First-principles data

Ta5AuC4 [No. 194] by DFT (r2SCAN) → average volume per atom 12.6 Å³ per atom
Sr2YCoO5 [No. 123] by r2SCAN+U → formation enthalpy -2.74 eV/atom
C14H6N6Se [No. 2] by r2SCAN+D4 → average volume per atom 10.7 Å³ per atom
PtCu22Au4 [No. 216] by DFT (r2SCAN) → modulus of elasticity in shear 49 GPa, tensile modulus 133 GPa
Ca2Y3Co5C5 [P-4] by DFT (r2SCAN) → average volume per atom 15.6 Å³ per atom
V3Ni2Ge [No. 227] by DFT (r2SCAN) → density ρ 7.36 g cm⁻³, energy relative to competing phases 114 meV atom⁻¹, E_coh per atom 4.74 eV/atom, total DOS at the Fermi energy 0.55 per eV per atom
Ca2NbMoO6 [No. 14], (112) surface plane by DFT (r2SCAN) → γ_surf 1.45 J m-2
Ca3LaMnBi5 [No. 11] by DFT (r2SCAN) → net magnetization 0.00 Bohr magnetons per atom
Ti3VRu4Os4Ge4 [No. 215], double counting: fixed, bands: r2scan, kelvin: 600 by r2SCAN+DMFT at 600 K with a fixed double counting, paramagnetic → energy gap from paramagnetic DMFT 0.0 eV, largest screened local moment along one axis from paramagnetic DMFT 0.86 μ_B, maximum DMFT instantaneous local moment √⟨m_z²⟩ 1.88 μ_B
BaB8 [No. 229] by DFT (r2SCAN) → bulk elastic modulus 148 GPa
Mg2Ga2PN5 [Cmc21] by r2SCAN+rVV10 → formation enthalpy -0.93 eV/atom
CaAg2HfO4 [P2/c] by DFT (r2SCAN) → calculated minimum direct band gap 2.72 eV